First-principles data

crystal  space group  system  method  ΔE_f [eV]
SnGeS2Se2  P3m1, no. 156  neutral interstitial Ge, 24-atom simulation cell, with respect to the elemental phases  rVV10  -0.74